According to optB88-vdW//rev-vdW-DF2, Rh(cyclo[CCHCHCHCH]) adsorbed on Al/Rh-terminated RhAl(110) precovered with 4.9 AlCl per nm² (in-plane cell area 1.01 nm²) (remark: the same calculation in rev-vdW-DF2 missed its lab check on clean surfaces; an adsorbed state may be short-lived) has a formation energy with Rh(s), CH4(g) and H2(g) as reference states of 4.91 eV and a shift in adsorption energy vs. the clean surface (positive if weaker) of -1.37 eV.

At the r²SCAN+rVV10 level, SiH2Cl2 adsorbed on 4H-SiC(000-1), with one H on each top C atom (coverage 1.02 per nm², intact) shows a shortest non-bonded adsorbate Cl to surface H distance of 3.00 angstrom, a largest change in Si-Cl bond length on adsorption of 0.002 angstrom and a largest change in Si-H bond length on adsorption of 0.000 angstrom.

According to GGA-PBEsol, the band of the skeletal bend at CH bonded to two C and two Ta (mixed with the skeletal bend at Ta bonded to two C and 10 Ta; the higher in wavenumber of 2 such; one mode per cell) at the reacting site after the step RuCp2 → Ru(C5H5)* + C5H5* on bare Ta(110) (1.2 nm² cell) (remark: such values missed their lab check in r2SCAN+rVV10; the product may have lower forms) has a harm. freq. of 662 cm^-1.

According to PBEsol ΔSCF on HSE06 geometries, an O atom (bonded to 1 Ge at 1.84 Å and 2 Al at 1.85 to 1.92 Å; 1.8 Å from the defect's centre; 1.5 Å into the amorphous Al2O3 from the interface) at a Ge dangling bond (backed by three Ge) (charge +1; 0.3 Å into the Ge from the interface) in a stack of Ge(001)–Al2O3 interface (remark: atoms' shifts narrowly missed their lab check; one small model of the interface; includes a wider rearrangement of the stack; a final state kept from drawing electrons into an empty level) has an O 1s core-level shift relative to the same atom in the defect-free structure of 1.95 eV, an initial-state component of the O 1s CLS vs. the same atom in the defect-free cell of 2.67 eV and an O 1s chemical shift due to final-state effects, relative to the same atom in the defect-free system of -0.72 eV.

At the transition-state theory on CCSD(T)//PBE0-D3(BJ) level, the gas-phase reaction RuCl3 + H2 → RuHCl2 + HCl (remark: not checked against measurements; the program warned about an electronic state; oxidative addition wasn't searched) shows a log10 k_eff (s⁻¹) per molecule at 100 Pa co-reactant pressure and 200 °C of -1.3, a log10 k_eff (s⁻¹) per molecule at 100 Pa co-reactant pressure and 300 °C of -0.3 and a log10 k_eff (s⁻¹) per molecule at 100 Pa co-reactant pressure and 400 °C of 0.4.

According to DD-PBE0 on HSE06 geometries, Y replacing Zr next to Ta replacing Hf (Y_Zr–Ta_Hf) in HfZrO4 (space group #7) (polar orthorhombic phase, Hf and Zr in alternate (001) planes, charge -1, spin 1/2, about C1 symmetry, nucleus: O with 1 Ta at 2.14 Å, 2 Zr at 2.14 to 2.28 Å and 1 Hf at 2.22 Å, 2.14 Å from the atom with the most spin) has an isotropic hyperfine parameter a for ¹⁷O of 1.29 MHz, an A_dip(¹⁷O) (A∥ = A_iso + 2A_dip) of -3.34 MHz, a CQ(¹⁷O) of 0.91 MHz and a ∫(ρ↑ − ρ↓) dV over the atom's Voronoi cell of 0.039 electrons.

At the ωB97M-V/C-PCM//B3LYP-D4 level, the aqueous cleavage of the Si-Si bond of Si(OH)F-Si on an edge of a ten-atom cage cut from silicon and capped with H, as on a (100) face (a cluster model of silicon) by acid hydrolysis with H3O⁺ (1 M etchant, 3 more waters treated explicitly, associative channel) (remark: this method missed its lab check; probably too high, as the hydronium must stay beside the bond) shows a relative free energy of the product complex (PC) at 25 °C, with the sum of the isolated reactants set to zero of -45.9 kJ/mol.

According to r²SCAN+rVV10, a neutral P atom on Si's site in clean Si(001)-2×1, strained by +1.5% in its plane (in-plane supercell area of 2.44 nm²) (remark: the reference's carrier lies at the surface, so it depends on that one's depth) has a mean length of the P atom's bonds to the host (in the top atomic layer) of 2.32 Å, a mean length of the P atom's bonds to the host (in the second atomic layer) of 2.35 Å, a mean length of the P atom's bonds to the host (in the third atomic layer (between the dimer rows)) of 2.38 Å, a mean length of the P atom's bonds to the host (in the third atomic layer (under a dimer row)) of 2.32 Å, a mean length of the P atom's bonds to the host (in the fourth atomic layer (between the dimer rows)) of 2.38 Å and a mean length of the P atom's bonds to the host (in the fourth atomic layer (under a dimer row)) of 2.34 Å.

According to HSE, the Ge-Ge + F complex at a regular bond near the nitrided GeO2/Ge(001) interface (depth in Ge = 1.1 Å, relative to interface 2) (remark: one site in one model; this method missed its lab check) has an isotropic Ge-73 hyperfine coupling constant of the atom with the largest spin density, charge state 0 of -419.7 MHz.

According to TASK, an O vacancy with added H and F near the interface of monoclinic HfO2(001) on amorphous SiO2 (0.7 Å into the monoclinic HfO2 from interface 1) (remark: one site in one model; the same calculation in HSE06 missed its lab check) has a trap level Et(+2/0) above EV of monoclinic HfO2 of 2.92 eV.

According to a mean-field microkinetic model on RPBE//rev-vdW-DF2 (worse than guessing on published processes), thermal atomic layer deposition of nickel on Ni(111) from allyl(cyclopentadienyl)nickel and then O3 (doses: 10 Pa for 2 s then 100 Pa for 10 s, with 5 s purges) (remark: this model missed its lab check; the growth of metal is probably false, as such processes give oxides; the model has no sink for the precursor's carbon, so any that stays limits growth; saturation is unsure, as dense layers rebuild the surface; no growth of Ni; that may be false, as this functional puts deposition too far uphill) has a net Ni gain per ALD cycle at a substrate temperature of 300 °C of 0.00 atoms/nm² and a net Ni gain per ALD cycle at a substrate temperature of 400 °C of 0.00 atoms/nm².

At the G0W0@ωB97X-D3(BJ)//ωB97X-D3(BJ) level, gaseous Ir(dmae) (name: (2-dimethylaminoethoxo)iridium) (remark: not checked against measurements) shows a binding energy of occupied level 7, counted from the highest, with levels of like energy grouped of 12.0 eV, a binding energy of occupied level 8, counted from the highest, with levels of like energy grouped of 13.1 eV, a binding energy of occupied level 9, counted from the highest, with levels of like energy grouped of 13.3 eV, a binding energy of occupied level 10, counted from the highest, with levels of like energy grouped of 13.8 eV, a binding energy of occupied level 11, counted from the highest, with levels of like energy grouped of 14.0 eV and a binding energy of occupied level 12, counted from the highest, with levels of like energy grouped of 14.7 eV.

At the GGA-PBEsol level, W randomly substituted for Ti in TiSi2 (space group #70) (9% of Ti sites, equivalent to 2.9 per 100 total lattice sites) shows a typical nearest-neighbour W–W separation of 4.45 angstrom, a typical interatomic distance from tungsten to the closest titanium atom of 3.17 angstrom, a typical interatomic distance from tungsten to the closest silicon atom of 2.54 angstrom, a typical nearest-neighbour Ti–Ti separation of 3.17 angstrom, a typical interatomic distance from titanium to the closest silicon atom of 2.53 angstrom and a typical nearest-neighbour Si–Si separation of 2.51 angstrom.

At the TASK on r²SCAN+rVV10 geometries level, hexagonal 2H-MoTe2 (P63/mmc) with Mo sites 3.12% occupied by V (4.1×10²⁰ dopants/cm³) (layered bulk, neutral dopants in a periodic supercell, undoped r2SCAN+rVV10 lattice parameters, without SOC) (remark: the same calculation in HSE06 missed its lab check) shows a calculated Eg(doped) − Eg(undoped), taken between host-like band edges of -0.038 eV.

According to RPBE, H at the Σ19 (331)[1-10] symmetric tilt grain boundary in fcc Cu (0.9 solute atoms per nm²) (remark: the same calculation in r2SCAN missed its lab check) has a segregation energy at the most stable site, relative to the most stable site in bulk Cu (negative = bound) of -0.20 eV.

At the HSE06 ΔSCF on r²SCAN+rVV10 geometries level, a C atom (bonded to 3 H and In, and to Zr of the surface) of intact adsorbed InMe3 on hydroxylated monoclinic ZrO2(-111) surface (4.5 bridging OH/nm²) (adsorbed at a surface density of 0.75 × 10¹⁴ per cm²) (remark: not checked against measurements; a bond of the surface opens) shows a C 1s CLS (ref.: C bonded to 3 H and In in InMe3 gas) of -1.24 eV.

At the r²SCAN level, an O atom (bonded to 2 In and 2 Ga; to 1 In and 2 Ga without the defect; 3.80 Å from the defect) at interstitial H (charge -1; as a hydroxyl; nearest metals Ga at 2.5 Å, Ga at 2.6 Å, In at 2.6 Å, Ga at 2.8 Å and In at 2.8 Å) in amorphous InGaO_x (In/Ga = 1/2) (remark: not checked against measurements; a learned potential made the glass; metals trap two of the electrons, and in HSE06 such forms are almost never as stable as charge +1; includes a lasting rearrangement of the glass; without the cell's charged background, about 0.2 eV higher per unit of positive charge; with the core hole its sign may differ) shows an initial-state O 1s core-level binding energy shift relative to the O average in the defect-free film of -0.38 eV and an initial-state ΔBE(O 1s) vs. the same atom without the defect of 0.29 eV.

According to binary-encounter-Bethe (BEB) theory on Hartree-Fock orbitals with an ωB97M-V threshold, gaseous Ga(vinyl) (name: vinylgallium) (remark: this method missed its lab check) has a peak electron-impact TICS of 8.55 Å².

According to r²SCAN, an In atom (bonded to 4 O; 2.84 Å from the defect) at an O vacancy holding one H (charge -1; as H on metal; the missing O was bonded to 3 In and 1 Zn; nearest metals Zn at 2.1 Å, In at 2.3 Å, In at 2.5 Å, In at 2.5 Å and In at 2.8 Å) in low-density amorphous InGaZnO4 (5.53 g/cm³) (remark: not checked against measurements; a learned potential made the glass; it may ionize in a larger cell; metals trap two of the electrons, and in HSE06 such forms are almost never as stable as charge +1; without the cell's charged background, about 0.2 eV higher per unit of positive charge; with the core hole its sign may differ) has an initial-state In 1s core-level binding energy shift relative to the In average in the defect-free film of 0.08 eV and an initial-state ΔBE(In 1s) vs. the same atom without the defect of 0.10 eV.

According to PBEsol on HSE06 geometries, In at a substitutional site next to C at a substitutional site (In_Si–C_Si) in Si-I (charge 0, spin 1/2, about Cs symmetry, nucleus: In with 1 C at 2.31 Å and 3 Si at 2.56 to 2.61 Å, part of the defect, 2.61 Å from the atom with the most spin) (remark: the cell is far too small for this state) has a ∫(ρ↑ − ρ↓) dV over the atom's Voronoi cell of 0.037 electrons.

According to HISS, Ti replacing Al (Ti_Al) in wurtzite AlN (space group #186) (spin magnetic moments of 1 and 2 μB in charge states 0 and -1, respectively) (remark: this method missed its lab check) has a (−/0) defect level above the top of the valence band of 5.31 eV and a (−/0) defect level below the bottom of the conduction band of 1.31 eV.

According to r²SCAN, Cu diffusion via vacancies in ScAl (space group #221) (substituting for Al, as a complex with a vacant Al site) (remark: not checked against measurements; the whole cell distorts, so it may depend on the cell's size; activation energies built on it missed their lab check) has an activation energy for migration in three dimensions of 2.64 eV and a highest saddle-point energy for solute jumps, relative to the most stable solute–vacancy pair of 2.64 eV.

At the r²SCAN level, a Zn atom (bonded to 4 O; 3.05 Å from the defect) at an O vacancy (charge +2; the missing O was bonded to 1 Ga and 2 Zn; nearest metals Zn at 2.1 Å, Zn at 2.3 Å, Ga at 2.9 Å, Zn at 3.1 Å and Zn at 3.2 Å) in amorphous oxide with a metal composition of In:Ga:Zn = 1:1:4 (remark: such values missed their lab check; a learned potential made the glass) shows a ⁶⁷Zn C_Q of 32.4 MHz and an EFG asymmetry parameter η of 0.07.

According to HSE06 ΔSCF on r²SCAN+rVV10 geometries, an O atom (bonded to W; accepting an H bond from O) of intact adsorbed WOCl4 on hydroxylated α-Al2O3(0001), with 15.3 bridging OH per nm² (coverage 0.73 per nm²) (remark: not checked against measurements; a bond of the surface opens; less sure, as electrons probably drifted into a level that the hole pulls down) has an O 1s XPS chemical shift referenced to the O atom bonded to W in the free WOCl4 molecule of -3.15 eV.

At the r²SCAN+rVV10//rev-vdW-DF2 level, the reaction NH* + O* → OH* + N* on Rh(100) (remark: the same calculation in rev-vdW-DF2 missed its lab check) shows an activation barrier with respect to the separately adsorbed reactants of 1.23 eV.

According to LDA, tetragonal P42/nmc Hf0.5Zr0.5O2 with Sc substituting 12.5% of the cation sites and charge-compensating vacancies on 3.12% of the O sites (in-plane lattice fixed to the polar phase's (111) plane at -2% biaxial strain, most stable orientation of this phase, one Hf14Zr14Sc4O62 special quasirandom structure) (remark: the same calculation in r2SCAN+rVV10 missed its lab check; the polar phase is strongly distorted) has a total energy relative to the ferroelectric orthorhombic (Pca2_1) film of -19.8 meV per formula unit.

According to PBE0-D3(BJ) on r²SCAN+rVV10 geometries, the reaction Nb-O + H2 → Nb-H + H-O of one molecule with one Nb-O bond in glassy Nb2O5 (for one 3.99 Å Nb–O bond chosen for its low-energy transition state, attacked Nb coordinated by 6 O, leaving O by 2 Nb, Nb–O–Nb angles 55° and 167° to that bond) (remark: the same calculation in r2SCAN+rVV10 missed its lab check on reaction energies; a learned potential made the glass; other bonds change too; the search is unsure in glasses with a metal; reducing the cations instead may be far more favourable; the attacked bond doesn't fully break; counted from a lower form of the glass) has an overall reaction energy from the free gas molecule and guest-free glass to the product (negative if downhill) of 0.19 eV.

According to r²SCAN, a Ga atom (bonded to 5 O; to 6 O without the defect; 2.34 Å from the defect) at an O vacancy holding one H (charge +1; as H on metal; the missing O was bonded to 1 In, 2 Ga and 1 Zn; nearest metals Ga at 1.8 Å, Zn at 2.1 Å, Ga at 2.3 Å, In at 2.4 Å and Ga at 3.5 Å) in amorphous oxide with a metal composition of In:Ga:Zn = 1:4:1 (remark: not checked against measurements; a learned potential made the glass; without the cell's charged background, about 0.2 eV higher per unit of positive charge; with the core hole its sign may differ) has an initial-state Ga 1s core-level binding energy shift relative to the Ga average in the defect-free film of 0.27 eV and an initial-state ΔBE(Ga 1s) vs. the same atom without the defect of 0.37 eV.

At the r²SCAN+rVV10 level, the reaction O-H* + ZrCl4 → O-ZrCl3* + HCl (first ligand exchange) on hydroxylated hexagonal La2O3(0001), with 10.0 OH per nm² (1.20 nm² cell) shows a bond distance of the new Zr-O bond in the product state of 1.90 angstrom.

At the HSE06 on r²SCAN geometries level, Sn-substituted rutile GeO2 (P42/mnm) ([Sn] = 1.5×10²¹ cm⁻³, 4.17% of Ge sites) (periodic neutral impurities, r2SCAN lattice of the undoped host, spin-orbit coupling neglected) (remark: this method missed its lab check) shows a calculated Eg(doped) − Eg(undoped), taken between host-like band edges of 0.097 eV.

According to PBE0-D3(BJ)/SMD//B3LYP-D4, the aqueous cleavage of the Si-N bond of Si(NHSiH3)3-NH2 (a cluster model of silicon nitride) by NH2O⁻ (3 further explicit waters, etchant at 1 mol/L, associative path) (remark: this method missed its lab check) has a relative Gibbs energy of the pre-reactive complex (25 °C, separated reactants as zero) of 5.4 kJ/mol, a ΔG‡(TS1) vs. separated reactants (Si–O formation + H transfer, 25 °C) of 60.1 kJ/mol, a Gibbs energy change from the separated reactants to the first intermediate (adduct) at 25 °C of 29.6 kJ/mol, a ΔG of TS2 vs. separated reactants (H transfer, 25 °C) of 35.6 kJ/mol and a ΔG of the second intermediate vs. separated reactants (adduct, 25 °C) of 6.8 kJ/mol.

According to harmonic transition-state theory on RPBE//rev-vdW-DF2, the reaction Al(CH3CH(CH2)CH3)(Me-amd)* → Al(Me-amd)* + CH3CH(CH2)CH3* on Al/Cu-terminated η2-CuAl(001) (axes b < c < a) (Me-amd: N,N'-dimethylacetamidinate) (remark: a much lower path may exist) has a log10 of the forward rate coefficient in s⁻¹ at 200 °C of 6.0, a log10 of the forward rate coefficient in s⁻¹ at 300 °C of 7.3, a log10 of the forward rate coefficient in s⁻¹ at 400 °C of 8.3 and a log10 of the reverse rate constant in s⁻¹ at 300 °C, per site at unit coverages of 13.1.